Calculated properties

DFT-r2SCAN run on TaAl3 [I4/mmm], cleavage on the (110) plane, D022 structure, cut between atomic planes 1.36 Å apart, with Al outermost on one side and Ta and Al on the other (remark: not checked against measurements) finished: Griffith work of fracture after relaxation in a 1×1 in-plane cell (both fracture surfaces together) = 4.25 J/m^2